Simulation summary

When Sn₂MoWO₁₀ (#6) is calculated with PBEsol (remark: doubtful: the cell and its end members may not have kept one structure), the excess enthalpy over a mechanical mixture of Pmc21 SnWO₅ and Pmc21 SnMoO₅ is 0.458 meV per atom.